Simulation summary

| crystal | case | functional | remark | result |
|---|---|---|---|---|
| amorphous In-Ga-Zn oxide (In:Ga:Zn = 1:4:1) | O atom (neighbours Ga at 1.90 Å (which has 4 O), Ga at 1.93 Å (5 O), Ga at 2.01 Å (5 O), Zn at 2.05 Å (4 O); 2.34 Å from the defect) at an O vacancy (charge 0; the missing O was bonded to 1 In, 1 Ga and 2 Zn; nearest metals Zn at 1.7 Å, In at 1.7 Å, Zn at 1.8 Å, Ga at 2.4 Å and Ga at 3.6 Å) | LAK ΔSCF on r2SCAN geometries | not checked against measurements; a learned potential made the glass | XPS chemical shift ΔE$_b$ of the O 1s level relative to its mean in the defect-free film 0.80 eV |
| amorphous Al2O3 on amorphous InGaZnO4 | O atom (bonded to 3 Al at 1.80 to 1.90 Å; 2.8 Å from the defect's centre; 1.0 Å into the amorphous Al2O3 from the interface) at an O vacancy with added F (charge +1; 0.9 Å into the amorphous Al2O3 from the interface) in a stack | r2SCAN ΔSCF on HSE06 geometries | atoms' shifts narrowly missed their lab check; one small model of the interface; includes a wider rearrangement of the stack; atoms move off their sites | O 1s CLS vs. the same atom with the defect absent 1.65 eV |
| amorphous In-Zn oxide (In:Zn = 1:5) | random atom, defect-free | HSE06 ΔSCF on r2SCAN geometries | not checked against measurements; a learned potential made the glass | mean O 1s binding-energy shift of the 20 sites coordinated by 1 In and 3 Zn, referenced to the mean for O in the defect-free film -0.01 eV; mean O 1s core-level binding-energy shift over the 16 sites bonded to 4 Zn (relative to the O mean in the defect-free film) -0.01 eV; avg. ΔBE(Zn 2p) (12 sites, vs. mean Zn BE of the defect-free film) -0.01 eV; Zn 2p core-level binding energy shift relative to the Zn average in the defect-free film (minimum over 12 sites) -0.22 eV; shift in Zn 2p core-electron binding energy (ΔCEBE) from the Zn average of the film without defects, maximum of 12 sites 0.27 eV; intersite spread in the chemical shift of the Zn 2p photoelectron binding energy (1σ, 12 sites) 0.17 eV |
| amorphous In-Ga oxide (In:Ga = 2:1) | O atom (neighbours Ga at 1.86 Å (which has 4 O), In at 2.11 Å (5 O), In at 2.11 Å (6 O); 2.78 Å from the defect) at an O vacancy (charge +2; the missing O was bonded to 3 In and 1 Ga; nearest metals In at 2.4 Å, Ga at 2.5 Å, In at 2.5 Å, In at 2.6 Å and Ga at 3.3 Å) | LAK ΔSCF on r2SCAN geometries | not checked against measurements; a learned potential made the glass; includes a lasting rearrangement of the glass; without the cell's charged background, about 0.2 eV higher per unit of positive charge | XPS chemical shift ΔE$_b$ of the O 1s level relative to its mean in the defect-free film 0.50 eV |
| all-amorphous Al$_2$O$_3$-on-InGa$_3$Zn$_2$O$_8$ stack | O atom (bonded to 1 Al at 1.77 Å, 1 Zn at 1.94 Å and 1 In at 2.14 Å; 2.5 Å from the defect's centre; 1.8 Å into the amorphous InGa3Zn2O8 from the interface) at N on O's site with added H (charge 0; 1.0 Å into the amorphous InGa3Zn2O8 from the interface) in a stack | r2SCAN ΔSCF on HSE06 geometries | atoms' shifts narrowly missed their lab check; one small model of the interface | O 1s binding energy shift relative to the average inside the defect-free amorphous InGa$_3$Zn$_2$O$_8$ -0.63 eV |
| amorphous Al$_2$O$_3$ film with W(110) top and bottom electrodes and 6.2 × 10¹⁴ cm⁻² of extra oxygen | O atom (bonded to 1 Al at 1.84 Å and 3 W at 2.10 to 2.21 Å; 3.3 Å from the defect's centre; 1.3 Å outside the electrode's outer plane) at an O vacancy (1.4 Å outside the electrode's outer plane) in a stack | r2SCAN ΔSCF | atoms' shifts narrowly missed their lab check; one small model of the interface; the stack has a lower, rebuilt form | O 1s CLS vs. the same atom with the defect absent 0.08 eV |
| fluorinated m-HfO$_2$(001) with 7.6 bridging F/nm² | O atom (bonded to O and 2 Hf of the surface) of adsorbed atomic O, coverage 0.95 per nm² | r2SCAN ΔSCF on r2SCAN+rVV10 geometries | not checked against measurements; one of several forms of this termination; the surface is metastable, as it has a lower form; less sure, as electrons probably drifted into a level that the hole pulls down | O 1s core-level shift with respect to O bound to 2 H atoms in gaseous H$_2$O -1.65 eV; O 1s core-level shift minus its initial-state part, relative to O bonded to 2 H in gas-phase H$_2$O -3.90 eV |
| gallium zinc oxide (amorphous, 1 Ga per 2 Zn) | O atom (neighbours Ga at 1.86 Å (which has 4 O), Ga at 1.89 Å (3 O), Zn at 1.91 Å (3 O); 2.85 Å from the defect) at an O vacancy with one H 3.8 Å away (charge -1; as H on metal; the missing O was bonded to 2 Ga and 1 Zn; the metals nearest to the vacant site are Zn at 1.7 Å, Ga at 1.8 Å, Zn at 2.1 Å, Zn at 2.4 Å and Zn at 2.8 Å) | HSE06 ΔSCF on r2SCAN geometries | not checked against measurements; a learned potential made the glass; metals trap two of the electrons, and in HSE06 such forms are almost never as stable as charge +1; without the cell's charged background, about 0.2 eV higher per unit of positive charge | XPS chemical shift ΔE$_b$ of the O 1s level relative to its mean in the defect-free film 0.05 eV |